Relaxed structures from a DFT study of interstitial Zr at the Frank partial of vacancy type in Si (Fd-3m)

They can include metastable forms and reference structures, such as a clean host or a free molecule. Learned potentials proposed many of the starting structures, and made any amorphous part.

The defect in the dipole's cell (Si616Zr), relaxed in r2SCAN:
617
Lattice="21.269 -20.057 -2.2998 19.0102 20.057 1.6686 0 0 15.3992" pbc="T T T"
Si 31.863 -7.083 -0.567
Si 34.045 -6.089 -0.584
Si 34.062 -3.701 -0.604
Si 29.576 -3.279 -0.635
Si 36.291 -2.815 -0.625
Si 29.714 -10.611 -0.453
Si 22.993 -13.388 -0.361
Si 23.022 -11.038 -0.366
Si 25.25 -10.174 -0.399
Si 25.28 -7.819 -0.402
Si 20.741 -7.292 -0.36
Si 27.469 -6.837 -0.447
Si 20.737 -4.984 -0.357
Si 27.488 -4.473 -0.433
Si 22.938 -4.208 -0.37
Si 18.606 -1.132 -0.371
Si 18.438 -17.28 -0.322
Si 20.711 -16.523 -0.343
Si 20.736 -14.174 -0.335
Si 16.186 -13.305 -0.286
Si 16.202 -10.942 -0.284
Si 18.483 -10.332 -0.324
Si 18.502 -8.013 -0.335
Si 14.022 -6.865 -0.286
Si 14.041 -4.534 -0.326
Si 16.348 -4.163 -0.345
Si 22.775 -1.926 -0.301
Si 11.755 -9.686 -0.171
Si 24.884 -1.101 -0.238
Si 24.886 1.17 -0.152
Si 11.731 -7.303 -0.15
Si 7.355 -6.034 -0.071
Si 7.391 -3.622 -0.036
Si 9.663 -2.877 -0.042
Si 2.821 -0.379 0.043
Si 27.175 1.406 -0.028
Si 7.315 0.443 0.132
Si 9.551 -0.344 0.244
Si 30.69 0.401 1.097
Si 32.987 -0.474 1.199
Si 30.732 -3.941 1.308
Si 32.905 -2.902 1.295
Si 13.187 -1.361 1.275
Si 39.714 -0.384 1.306
Si 37.47 0.394 1.295
Si 30.727 -6.358 1.364
Si 15.465 -1.136 1.43
Si 32.856 3.705 1.42
Si 32.916 6.121 1.442
Si 26.368 -13.261 1.535
Si 26.394 -10.886 1.521
Si 28.577 -9.894 1.479
Si 28.612 -7.509 1.47
Si 24.125 -7.139 1.531
Si 24.127 -4.809 1.545
Si 26.317 -3.861 1.515
Si 15.444 1.128 1.525
Si 30.561 3.027 1.497
Si 21.86 -17.287 1.58
Si 24.118 -16.488 1.569
Si 17.316 -14.117 1.628
Si 24.138 -14.127 1.562
Si 19.593 -13.419 1.596
Si 19.622 -11.08 1.595
Si 21.876 -10.314 1.564
Si 21.898 -7.981 1.561
Si 15.111 -7.736 1.632
Si 17.401 -7.234 1.593
Si 17.425 -4.937 1.58
Si 19.644 -4.221 1.571
Si 12.969 -3.646 1.598
Si 19.621 -1.916 1.561
Si 21.765 -1.144 1.619
Si 17.553 1.949 1.599
Si 26.252 6.932 1.638
Si 28.52 7.463 1.572
Si 28.502 9.822 1.567
Si 24.077 10.991 1.628
Si 24.093 13.352 1.633
Si 12.836 -10.618 1.734
Si 15.111 -10.08 1.651
Si 26.099 -1.566 1.686
Si 21.731 1.157 1.668
Si 17.364 4.226 1.677
Si 23.945 4.198 1.671
Si 12.779 4.414 1.736
Si 26.242 4.596 1.67
Si 19.563 5.006 1.669
Si 12.805 6.79 1.75
Si 19.549 7.313 1.677
Si 14.994 7.799 1.712
Si 21.785 8.044 1.662
Si 15.026 10.157 1.712
Si 21.799 10.363 1.655
Si 17.252 11.037 1.685
Si 17.282 13.39 1.68
Si 19.536 14.186 1.664
Si 19.566 16.536 1.668
Si 21.838 17.294 1.663
Si 8.406 -6.961 1.848
Si 10.656 -6.352 1.801
Si 10.665 -3.937 1.842
Si 23.878 1.922 1.76
Si 10.568 10.576 1.762
Si 3.977 -3.546 1.914
Si 6.247 -2.792 1.904
Si 3.994 2.802 1.944
Si 10.696 3.143 1.931
Si 6.23 3.659 1.934
Si 6.239 6.051 1.908
Si 8.419 7.045 1.874
Si 6.197 -0.382 2.031
Si 27.709 0.155 1.957
Si 3.959 0.41 1.98
Si 10.572 0.681 2.225
Si 29.719 -0.675 2.935
Si 12.614 -0.114 3.143
Si 34.086 0.409 3.132
Si 34.045 -3.661 3.23
Si 29.584 -3.162 3.212
Si 36.278 -2.793 3.221
Si 36.317 -0.398 3.196
Si 31.866 -7.076 3.288
Si 34.038 -6.06 3.258
Si 34.022 2.825 3.289
Si 36.293 3.574 3.273
Si 29.715 -10.607 3.398
Si 25.287 -7.805 3.449
Si 27.477 -6.805 3.405
Si 27.504 -4.428 3.419
Si 16.463 -1.897 3.374
Si 14.236 1.582 3.445
Si 29.61 4.087 3.423
Si 31.858 7.054 3.387
Si 18.435 -17.277 3.519
Si 20.709 -16.522 3.507
Si 20.738 -14.172 3.515
Si 22.994 -13.384 3.49
Si 23.025 -11.033 3.484
Si 18.48 -10.337 3.526
Si 25.254 -10.163 3.451
Si 18.499 -8.018 3.515
Si 20.738 -7.295 3.49
Si 20.734 -4.988 3.493
Si 14.04 -4.538 3.523
Si 16.346 -4.165 3.504
Si 22.935 -4.212 3.479
Si 22.773 -1.93 3.545
Si 18.605 -1.134 3.475
Si 18.564 1.165 3.525
Si 29.6 6.484 3.456
Si 25.166 10.134 3.549
Si 27.43 10.721 3.503
Si 16.18 -13.314 3.562
Si 16.197 -10.951 3.566
Si 14.02 -6.871 3.563
Si 24.884 -1.11 3.607
Si 20.707 1.938 3.583
Si 27.318 3.702 3.592
Si 13.98 3.865 3.636
Si 20.654 4.244 3.592
Si 16.168 4.816 3.612
Si 22.867 4.968 3.593
Si 16.163 7.142 3.629
Si 22.883 7.267 3.587
Si 25.167 7.79 3.566
Si 18.387 7.993 3.606
Si 18.404 10.326 3.606
Si 13.886 10.868 3.647
Si 20.655 11.101 3.585
Si 13.915 13.24 3.638
Si 20.682 13.44 3.585
Si 16.138 14.126 3.61
Si 22.958 14.148 3.565
Si 16.162 16.49 3.605
Si 18.417 17.296 3.597
Si 11.755 -9.696 3.678
Si 11.73 -7.311 3.7
Si 24.869 1.158 3.708
Si 11.669 7.481 3.688
Si 11.706 9.867 3.682
Si 7.351 -6.025 3.783
Si 7.39 -3.616 3.815
Si 9.663 -2.876 3.808
Si 27.151 1.396 3.845
Si 9.551 3.888 3.849
Si 9.561 6.316 3.798
Si 2.824 -0.379 3.895
Si 0.577 0.393 3.872
Si 7.367 2.876 3.863
Si 7.315 0.443 3.982
Si 9.552 -0.344 4.093
Si 30.742 0.397 4.901
Si 32.968 -0.421 5.029
Si 30.733 -3.897 5.147
Si 32.909 -2.866 5.148
Si 13.188 -1.362 5.124
Si 37.461 0.395 5.129
Si 30.722 -6.333 5.206
Si 39.707 -0.38 5.155
Si 32.881 3.665 5.238
Si 28.577 -9.887 5.327
Si 28.614 -7.497 5.317
Si 15.466 -1.137 5.279
Si 30.61 2.935 5.258
Si 32.916 6.086 5.283
Si 21.859 -17.286 5.429
Si 24.118 -16.487 5.419
Si 24.139 -14.125 5.411
Si 19.591 -13.422 5.445
Si 26.369 -13.258 5.385
Si 19.62 -11.082 5.444
Si 26.396 -10.882 5.37
Si 21.875 -10.315 5.414
Si 21.896 -7.983 5.41
Si 17.397 -7.239 5.443
Si 24.124 -7.139 5.381
Si 17.421 -4.941 5.43
Si 24.123 -4.811 5.395
Si 19.639 -4.225 5.42
Si 26.312 -3.862 5.368
Si 12.969 -3.647 5.446
Si 19.617 -1.919 5.408
Si 15.447 1.127 5.374
Si 17.556 1.947 5.447
Si 28.537 7.407 5.397
Si 28.51 9.784 5.407
Si 17.313 -14.122 5.476
Si 15.105 -10.088 5.5
Si 15.106 -7.744 5.482
Si 26.076 -1.572 5.544
Si 21.76 -1.148 5.464
Si 21.716 1.153 5.518
Si 17.363 4.224 5.527
Si 23.947 4.191 5.516
Si 26.248 4.582 5.514
Si 19.56 5.005 5.52
Si 26.258 6.919 5.484
Si 19.548 7.312 5.528
Si 21.783 8.044 5.513
Si 21.798 10.363 5.506
Si 17.253 11.037 5.536
Si 24.076 10.991 5.48
Si 17.284 13.389 5.532
Si 24.092 13.353 5.484
Si 19.537 14.186 5.514
Si 19.566 16.537 5.52
Si 21.838 17.295 5.514
Si 12.832 -10.637 5.581
Si 10.657 -6.356 5.649
Si 23.86 1.917 5.613
Si 12.78 4.412 5.585
Si 12.806 6.786 5.598
Si 14.996 7.795 5.563
Si 15.028 10.153 5.564
Si 10.57 10.58 5.614
Si 8.407 -6.967 5.69
Si 10.665 -3.939 5.691
Si 8.42 7.048 5.724
Si 3.978 -3.546 5.764
Si 6.246 -2.79 5.756
Si 27.693 0.134 5.835
Si 3.96 0.412 5.832
Si 3.994 2.803 5.795
Si 10.697 3.141 5.78
Si 6.231 3.66 5.784
Si 6.239 6.052 5.758
Si 6.197 -0.381 5.883
Si 10.573 0.68 6.074
Si 29.727 -0.673 6.755
Si 36.319 -0.397 7.037
Si 12.615 -0.115 6.992
Si 34.084 0.403 6.984
Si 31.87 -7.081 7.119
Si 34.04 -6.059 7.101
Si 34.048 -3.66 7.074
Si 29.594 -3.153 7.066
Si 36.281 -2.793 7.071
Si 34.025 2.818 7.14
Si 36.294 3.57 7.12
Si 29.716 -10.608 7.243
Si 16.463 -1.898 7.224
Si 29.618 3.992 7.232
Si 31.86 7.03 7.226
Si 22.994 -13.384 7.339
Si 23.025 -11.032 7.333
Si 25.255 -10.162 7.301
Si 25.289 -7.803 7.298
Si 20.734 -7.299 7.339
Si 27.48 -6.802 7.255
Si 20.727 -4.992 7.342
Si 27.51 -4.423 7.266
Si 22.927 -4.218 7.328
Si 18.606 -1.135 7.326
Si 14.237 1.581 7.294
Si 29.613 6.418 7.279
Si 27.434 10.711 7.336
Si 18.432 -17.278 7.368
Si 20.707 -16.523 7.357
Si 20.737 -14.173 7.364
Si 16.175 -13.32 7.41
Si 16.194 -10.957 7.415
Si 18.476 -10.341 7.375
Si 18.495 -8.022 7.364
Si 14.019 -6.872 7.412
Si 14.039 -4.539 7.373
Si 16.345 -4.166 7.354
Si 22.754 -1.938 7.396
Si 18.561 1.164 7.377
Si 20.704 1.936 7.438
Si 27.316 3.679 7.438
Si 20.655 4.242 7.441
Si 22.87 4.965 7.44
Si 22.885 7.264 7.434
Si 25.17 7.783 7.411
Si 25.169 10.129 7.396
Si 20.655 11.101 7.435
Si 20.683 13.44 7.435
Si 22.957 14.149 7.415
Si 16.156 16.497 7.447
Si 18.413 17.3 7.445
Si 11.756 -9.703 7.523
Si 11.73 -7.315 7.548
Si 24.861 -1.117 7.462
Si 13.981 3.863 7.486
Si 16.169 4.813 7.462
Si 16.164 7.138 7.479
Si 11.672 7.477 7.535
Si 18.386 7.992 7.457
Si 11.71 9.862 7.527
Si 18.405 10.325 7.456
Si 13.885 10.875 7.491
Si 13.913 13.253 7.477
Si 16.137 14.132 7.457
Si 7.354 -6.032 7.629
Si 24.843 1.15 7.563
Si 9.562 6.315 7.646
Si 7.392 -3.62 7.664
Si 9.664 -2.877 7.657
Si 2.822 -0.378 7.744
Si 0.576 0.394 7.718
Si 27.121 1.379 7.706
Si 7.368 2.876 7.712
Si 9.552 3.888 7.698
Si 7.317 0.443 7.832
Si 9.553 -0.345 7.943
Si 30.729 0.345 8.743
Si 32.964 -0.444 8.87
Si 30.734 -6.364 9.043
Si 30.746 -3.947 8.979
Si 32.911 -2.888 8.999
Si 13.188 -1.362 8.974
Si 39.705 -0.38 9.001
Si 37.458 0.395 8.973
Si 15.466 -1.137 9.129
Si 30.609 2.907 9.115
Si 32.878 3.651 9.087
Si 32.91 6.077 9.134
Si 26.368 -13.261 9.233
Si 26.395 -10.886 9.219
Si 28.578 -9.894 9.174
Si 28.615 -7.509 9.163
Si 24.121 -7.143 9.23
Si 24.119 -4.815 9.242
Si 26.308 -3.87 9.213
Si 15.444 1.127 9.225
Si 28.538 7.404 9.208
Si 28.51 9.781 9.236
Si 21.862 -17.288 9.275
Si 24.12 -16.489 9.268
Si 17.306 -14.124 9.327
Si 24.139 -14.127 9.26
Si 19.586 -13.425 9.294
Si 19.618 -11.085 9.293
Si 21.873 -10.318 9.263
Si 15.107 -10.085 9.348
Si 21.894 -7.985 9.259
Si 15.107 -7.741 9.331
Si 17.397 -7.238 9.293
Si 17.421 -4.94 9.28
Si 19.639 -4.224 9.271
Si 12.969 -3.647 9.296
Si 19.615 -1.919 9.261
Si 21.757 -1.148 9.32
Si 17.552 1.947 9.299
Si 26.26 6.913 9.328
Si 24.078 10.99 9.326
Si 24.093 13.351 9.332
Si 12.834 -10.633 9.431
Si 26.055 -1.583 9.395
Si 21.715 1.152 9.374
Si 17.365 4.224 9.377
Si 23.947 4.189 9.364
Si 12.78 4.41 9.435
Si 26.248 4.574 9.36
Si 19.563 5.005 9.369
Si 12.807 6.785 9.447
Si 19.549 7.311 9.377
Si 14.995 7.796 9.409
Si 21.785 8.043 9.361
Si 15.028 10.155 9.408
Si 21.799 10.362 9.354
Si 17.252 11.038 9.384
Si 17.283 13.391 9.378
Si 19.536 14.188 9.363
Si 19.565 16.538 9.367
Si 21.837 17.296 9.363
Si 8.409 -6.974 9.536
Si 10.657 -6.356 9.496
Si 10.664 -3.94 9.54
Si 23.858 1.916 9.475
Si 10.572 10.576 9.453
Si 3.978 -3.547 9.612
Si 6.247 -2.792 9.604
Si 3.995 2.803 9.643
Si 10.697 3.141 9.63
Si 6.231 3.66 9.633
Si 6.24 6.052 9.606
Si 8.42 7.047 9.571
Si 6.2 -0.382 9.73
Si 27.677 0.115 9.683
Si 3.964 0.411 9.678
Si 10.572 0.679 9.924
Si 29.686 -0.846 10.505
Si 12.614 -0.115 10.842
Si 34.074 0.386 10.824
Si 34.043 -6.081 10.947
Si 34.062 -3.691 10.913
Si 29.578 -3.254 10.888
Si 36.285 -2.801 10.919
Si 36.315 -0.405 10.875
Si 31.869 -7.092 10.971
Si 34.005 2.808 11.002
Si 36.28 3.564 10.968
Si 29.59 4.076 11.042
Si 29.715 -10.612 11.093
Si 25.281 -7.816 11.146
Si 27.472 -6.83 11.103
Si 27.491 -4.464 11.111
Si 16.462 -1.897 11.075
Si 14.235 1.582 11.146
Si 29.597 6.47 11.108
Si 31.858 7.034 11.076
Si 18.441 -17.284 11.2
Si 20.712 -16.525 11.204
Si 20.735 -14.175 11.212
Si 22.992 -13.388 11.188
Si 23.022 -11.037 11.182
Si 18.481 -10.333 11.224
Si 25.251 -10.172 11.15
Si 18.499 -8.015 11.214
Si 20.738 -7.295 11.189
Si 20.732 -4.988 11.192
Si 14.039 -4.537 11.223
Si 16.346 -4.165 11.205
Si 22.932 -4.215 11.179
Si 22.758 -1.935 11.25
Si 18.605 -1.134 11.178
Si 18.557 1.165 11.228
Si 25.169 10.129 11.243
Si 27.438 10.701 11.18
Si 16.181 -13.304 11.26
Si 16.2 -10.942 11.266
Si 14.02 -6.87 11.262
Si 24.866 -1.116 11.323
Si 20.699 1.937 11.289
Si 27.309 3.683 11.292
Si 13.98 3.864 11.336
Si 20.657 4.243 11.291
Si 16.169 4.815 11.312
Si 22.873 4.967 11.289
Si 16.163 7.141 11.328
Si 22.887 7.266 11.282
Si 25.173 7.785 11.256
Si 18.387 7.993 11.306
Si 18.404 10.325 11.305
Si 13.886 10.87 11.336
Si 20.656 11.101 11.283
Si 13.915 13.245 11.32
Si 20.683 13.439 11.284
Si 16.137 14.13 11.305
Si 22.958 14.148 11.263
Si 16.16 16.494 11.294
Si 18.415 17.299 11.293
Si 11.756 -9.695 11.371
Si 11.729 -7.31 11.397
Si 24.871 1.152 11.413
Si 11.671 7.477 11.382
Si 11.709 9.862 11.372
Si 7.355 -6.035 11.476
Si 7.392 -3.622 11.512
Si 9.663 -2.878 11.507
Si 9.551 3.887 11.547
Si 9.562 6.315 11.495
Si 2.827 -0.379 11.59
Si 0.582 0.393 11.561
Si 27.158 1.375 11.56
Si 7.367 2.875 11.562
Si 7.316 0.442 11.681
Si 9.552 -0.345 11.793
Si 30.676 -0.103 12.507
Si 33.034 -0.599 12.693
Si 30.736 -3.964 12.839
Si 13.187 -1.362 12.825
Si 39.718 -0.384 12.844
Si 37.475 0.39 12.799
Si 30.727 -6.377 12.896
Si 32.938 -2.976 12.858
Si 32.865 3.703 12.941
Si 28.576 -9.902 13.025
Si 28.613 -7.521 13.015
Si 15.465 -1.136 12.98
Si 30.466 3.267 13.046
Si 32.913 6.117 13.007
Si 21.859 -17.289 13.127
Si 24.118 -16.49 13.118
Si 24.137 -14.129 13.11
Si 19.588 -13.428 13.143
Si 26.367 -13.264 13.083
Si 19.616 -11.086 13.143
Si 26.393 -10.891 13.069
Si 21.872 -10.32 13.113
Si 21.894 -7.986 13.109
Si 17.403 -7.231 13.143
Si 24.122 -7.145 13.08
Si 17.425 -4.935 13.13
Si 24.124 -4.816 13.093
Si 19.644 -4.22 13.121
Si 26.314 -3.873 13.064
Si 12.969 -3.647 13.146
Si 19.618 -1.915 13.113
Si 15.444 1.128 13.076
Si 28.538 7.408 13.076
Si 28.511 9.783 13.09
Si 17.304 -14.121 13.174
Si 15.114 -10.072 13.2
Si 15.113 -7.731 13.182
Si 26.084 -1.581 13.242
Si 21.761 -1.145 13.172
Si 21.719 1.156 13.219
Si 17.552 1.949 13.15
Si 17.365 4.226 13.227
Si 23.95 4.195 13.215
Si 26.251 4.588 13.213
Si 19.563 5.006 13.219
Si 26.258 6.924 13.18
Si 19.549 7.312 13.226
Si 21.786 8.043 13.21
Si 21.799 10.362 13.204
Si 17.252 11.037 13.233
Si 24.078 10.99 13.175
Si 17.282 13.389 13.227
Si 24.093 13.351 13.181
Si 19.536 14.186 13.212
Si 19.567 16.536 13.215
Si 21.839 17.294 13.211
Si 12.839 -10.606 13.283
Si 10.657 -6.354 13.347
Si 23.863 1.922 13.313
Si 12.779 4.414 13.285
Si 12.805 6.79 13.298
Si 14.994 7.798 13.26
Si 15.026 10.157 13.259
Si 10.571 10.569 13.302
Si 8.409 -6.971 13.387
Si 10.664 -3.938 13.391
Si 8.42 7.044 13.421
Si 3.978 -3.547 13.462
Si 6.247 -2.793 13.454
Si 27.732 0.102 13.522
Si 3.96 0.41 13.529
Si 3.994 2.801 13.493
Si 10.696 3.143 13.48
Si 6.231 3.659 13.483
Si 6.239 6.05 13.456
Si 6.198 -0.383 13.581
Si 10.571 0.68 13.774
Zr 31.73 1.372 14.331
Si 29.66 -0.88 14.457
Si 36.398 -0.42 14.731
Si 12.613 -0.115 14.692
Si 34.155 0.255 14.691
Si 36.319 3.558 14.813
Si 16.463 -1.895 14.925
Si 34.033 2.867 14.872
Si 31.852 7.071 14.944
Si 14.234 1.583 14.995
Si 29.585 4.207 15.029
Si 29.58 6.562 15.042
Si 27.436 10.706 15.034
Si 18.563 1.167 15.078
Si 20.707 1.938 15.138
Si 27.316 3.718 15.148
Si 20.658 4.244 15.141
Si 22.873 4.968 15.14
Si 22.886 7.267 15.133
Si 25.17 7.789 15.109
Si 25.168 10.133 15.095
Si 20.656 11.1 15.133
Si 20.683 13.439 15.134
Si 22.958 14.147 15.113
Si 16.163 16.49 15.143
Si 18.418 17.296 15.142
Si 13.98 3.866 15.186
Si 16.168 4.817 15.162
Si 16.162 7.143 15.178
Si 11.669 7.481 15.236
Si 18.387 7.994 15.156
Si 11.706 9.867 15.228
Si 18.404 10.326 15.155
Si 13.885 10.871 15.19
Si 13.913 13.246 15.177
Si 16.137 14.126 15.155
Si 9.561 6.316 15.346
Si 0.573 0.392 15.416
Si 7.367 2.876 15.412
Si 9.551 3.889 15.398
